Simulation summary

monoclinic La2PdSiO6 (P2_1/c)
functional: DFT-r2SCAN
magnetization M: 0.00 μB per atom

monoclinic Zn2GeN2 (Pc)
functional: DFT-r2SCAN
density: 5.80 g/cc
ΔE vs. competing phases: 156 meV atom⁻¹
atomization energy per atom: 3.39 eV/atom
density of states at the Fermi level: 0.01 per eV per atom